Simulation summary

## alpha-MoSi2 (space group I4/mmm), Ni atom occupying a Mo lattice site (Ni_Mo)
RPBE results
remark: not checked against measurements
Ω_rel: -1.8 Å3
rate of change of formation energy with (001) in-plane biaxial tensile strain: 22 meV/%
strain derivative of the defect formation energy under uniaxial tension along [100]: 8 meV/%